Calculated properties

When a substitutional Pb impurity at the Y site in MgY2S4 [#141] (1 out of 8) is calculated with r2SCAN (remark: doubtful: it includes the strain energy of another functional's geometry), the ΔE_sub is 5.59 eV.
When a nanosheet of 3R-molybdenum diselenide (2L) is calculated with HSE06@PBE (remark: doubtful), the electron affinity χ is 3.54 eV.
We ran r2SCAN on ZnSnAsP [#9] and found that its average distance from As to its 4 nearest neighbors is 2.541 angstrom and its average distance from P to its 4 nearest neighbors is 2.455 angstrom.
We ran PBE+D3(BJ) on ordered Ba0.5Ca0.5Si2 [#20] (remark: doubtful: it includes the strain energy of another functional's geometry) and found that its formation enthalpy is -0.38 eV per atom.
When a sheet of BiSbSeTe2 [R3m] (3 layers) is calculated with HSE06 (remark: doubtful), the electron affinity χ is 5.49 eV.
When Na3AlGeSe (010) [#46] (13.8 Å slab) is calculated with PBEsol, the avg. NN distance rNN is 2.754 angstrom, the film thickness (nucleus to nucleus) is 12.02 angstrom and the closest atom–atom distance is 2.511 angstrom.
We ran r2SCAN on diplatinum silicide (10-10) [#189] (5.6 Å slab) and found that its surface energy σ is 1.67 J m-2.
When ScAlIn2O6 [R3] is calculated with PBE (remark: doubtful), the harmonic average of the effective mass of holes over crystal directions is 1.554 m_e.
We ran PBE on ordered Hf0.5Zr0.5C (110) [#123] (4.6 Å slab) and found that its work function is 3.11 eV.
When ordered Al0.75In0.25 (100) [#139] (8.4 Å slab) is calculated with PBEsol, the work function is 4.26 eV.
We ran MACE-MPA-0+D3(BJ) (machine-learned potential) on the (010) surface of Al3PAsSb [Cm] (6.1 Å film) and found that its surface energy σ is 0.84 J m-2.
We ran SevenNet-0+D3(BJ) (machine-learned potential) on Ga3AsP2O12 [#5] and found that its formation enthalpy is -1.97 eV per atom.
When ordered Hf0.75Zr0.25O2 [#1] is calculated with PBEsol, the average distance from Zr to its 7 nearest neighbors is 2.149 angstrom.
We ran PBEsol on SnSi9C2 [Cm] and found that its lattice parameter along the a axis is 12.23 angstrom, its length of lattice vector b is 3.589 angstrom and its length of lattice vector c is 10.34 angstrom.
When ordered In0.5Al0.5N (010) [#33] (10.0 Å slab) is calculated with PET-OMAD-S+D3(BJ) (machine-learned potential), the surface energy σ is 2.26 J m-2.
We ran rev-vdW-DF2 on PbGe3Se4 [#139] (remark: doubtful: the cell and its end members may not have kept one structure) and found that its enthalpy of mixing ΔH_mix from the I4/mmm end members PbSe and GeSe is 46.94 meV per atom.